a-InGaZnO₄, O atom (bonded to 2 In and 1 Ga; 2.70 Å from the defect) at interstitial H (charge +1; as a hydroxyl; nearest metals Zn at 2.3 Å, Zn at 2.4 Å, Zn at 2.5 Å, In at 2.5 Å and In at 2.7 Å) by LAK on r²SCAN geometries (remark: such values missed their lab check; a learned potential made the glass) => ¹⁷O quadrupole coupling constant (C_Q) -4.00 MHz